Simulation summary

TaNbO5 (P2/m, monoclinic); HSE06@PBE; theoretical minimum direct energy gap: 4.592 eV
InGaSe3 (P63/mmc, hexagonal); PET-MAD-S 1.6 (machine-learned potential); C44: 28.30 GPa; Poisson's ratio (Hill): 0.369; speed of sound (longitudinal, polycrystalline): 3.924 km/s; transverse wave speed cT in a polycrystalline solid: 1.787 km/s; elastic-constant Debye temperature TD: 205.3 K
half-Heusler TiNiSi; DFT (PBEsol); Poisson's ratio (Hill): 0.251; speed of sound (longitudinal, polycrystalline): 7.534 km/s; transverse wave speed cT in a polycrystalline solid: 4.346 km/s; elastic-constant Debye temperature TD: 596.2 K
B2NAs (C2/m, monoclinic), -1% isotropic strain within the (001) plane; rVV10; a: 12.98 Å; unit-cell parameter b: 2.636 Å; unit cell dimension c: 5.392 Å; D_calc: 4.141 g/cm³; avg. NN distance rNN: 1.639 Å; minimum first-shell distance around N: 1.447 Å